| Formula | Space group | Case | Functional | Remark | VBM depth below vacuum [eV] |
|---|---|---|---|---|---|
| RhBr3 | - | sheet | HSE06 | - | 7.15 |
| SnZnSeTe | - | sheet | r2SCAN | doubtful | 6.28 |
| BeTl₂SiTe₄(100) surface | I4̄2m, #121 | 4.2 Å film | HSE06 | - | 5.61 |
| GaSiO₃(112̄0) surface | P3̄1m, #162 | 9.4 Å film | HSE06 | - | 8.19 |
| ordered Mg₀.₅Hg₀.₅S(010) surface | Cm, #8 | 5.7 Å film | HISS | - | 6.67 |
| In2Ga2PSb3 | P3m1 | (11-20) surface, 6.5 Å film | r2SCAN+D3(BJ)-ATM | - | 5.18 |
| KCrS₂(112̄0) surface | P3̄m1, #164 | 5.4 Å film | HSEsol | - | 4.20 |
| hexagonal CsVCl3 | P63/mmc | (11-20) surface, 7.2 Å film | r2SCAN | not the ground state | 3.55 |
| Mg3Bi2 | R-3c | (0001) surface, 11.5 Å film | MS-PBEl | - | 5.06 |
| ordered Cd₀.₂Zn₀.₈Se₀.₂Te₀.₈(112̄0) surface | R3m, #160 | 8.6 Å film | LDA | - | 5.45 |
| Sr₂MgBi₂(110) surface | Cmc2₁, #36 | 9.4 Å film | r2SCAN+D3(BJ)-ATM | - | 3.12 |
| SrPdF₆(112̄0) surface | R3̄m, #166 | 10.9 Å film | r2SCAN+rVV10 | - | 8.86 |
| ordered Sn₀.₅Ge₀.₅Se | P2₁/m, #11 | ultrathin sheet, 1 layer | HSE06 | - | 4.87 |
| ScSe₂(001) surface | C2/m, #12 | 15.7 Å film | HISS | - | 5.96 |
| K2CdSbH | P21/m | (100) surface, 14.1 Å film | vdW-DF2 | - | 2.66 |
| Bi₂OS₂ | C2/m, #12 | ultrathin sheet, 2 layers | HSE06+D3 | - | 5.73 |